DFT results

Ag(001) on V2C(111) (ζ-Fe2N structure) by r2SCAN+rVV10 → work of separation 2.36 J/m2, metal–substrate work of adhesion W_a (not exceeding 2σ_metal) 2.36 J/m2, θ_c 35 deg, equilibrium interfacial distance d_0 1.37 angstrom
GaAs0.125Sb0.875/GaSb heterostructure, coherently strained to (001)-oriented InAs by HSE06+SOC → conduction band offset (second layer relative to the first layer) 0.162 eV, valence band offset (first layer relative to the second layer) -0.039 eV, computed E_g(first layer) 0.487 eV, computed E_g(second layer) 0.610 eV
P63/mmc PtSb(10-10) on Pm-3m SrTiO3(100) by r2SCAN+rVV10 with HSE06 band edges (remark: this method failed a lab check: a barrier's change between two metals on one substrate) → Schottky barrier to the conduction band 0.31 eV, Schottky barrier to the valence band 3.02 eV
Fm-3m Rh(100) on top of P63/mmc MgMoN2(10-12) by r2SCAN+rVV10 (remark: this method failed a lab check: work of separation) → work of separation 3.31 J/m2
Pbcm TlF(100) grown on Fm-3m Cs2PbCl6(100) by r2SCAN+rVV10 with HSE06 band edges → valence band offset (film relative to the substrate) 0.85 eV, conduction band offset (film relative to the substrate) 1.92 eV
β-Al0.75Ga1.25O3/β-Al0.5Ga1.5O3 on β-Al0.5Ga1.5O3(010) by a dielectric-dependent hybrid+SOC (remark: this method failed a lab check: barrier for holes) → valence band offset (first layer relative to the second layer) -0.037 eV
Cmc21 Si2N2O(110) on top of R-3m RbLuS2(10-14) by r2SCAN+rVV10 → work of separation 1.09 J/m2, shortest interatomic distance across the interface 2.18 angstrom, interfacial dipole energy 1.76 eV
Pd(001) on a PbWO4(101) substrate by r2SCAN+rVV10 with HSE06 band edges → Schottky barrier to the conduction band 2.36 eV
Pnma GeS(100) grown on P63/mmc CuAlO2(10-10) by r2SCAN+rVV10 with HSE06 band edges → valence band offset (film relative to the substrate) 1.10 eV, conduction band offset (film relative to the substrate) -0.71 eV
R-3m SrCN2(01-12) on P63mc GaN(11-20) by r2SCAN+rVV10 → work of separation 0.91 J/m2, shortest interatomic distance across the interface 2.07 angstrom, interfacial dipole energy -1.80 eV
R-3m Ba3As2O8(01-12) grown on R-3m CaCN2(11-20) by r2SCAN+rVV10 with HSE06 band edges → valence band offset (film relative to the substrate) -2.03 eV, conduction band offset (film relative to the substrate) -0.62 eV
F-43m InAs(110) on I-42d CdSnAs2(110) by r2SCAN+rVV10 (remark: not checked against measurements) → valence band offset (film relative to the substrate) -0.02 eV, conduction band offset (film relative to the substrate) 0.00 eV